DFT results

crystal  space group  theory  lowest zone-center optical phonon frequency (negative if imaginary) [1/cm]
Mg3SnGe5P6  Cm  PET-OMat-S (machine-learned potential)  74.32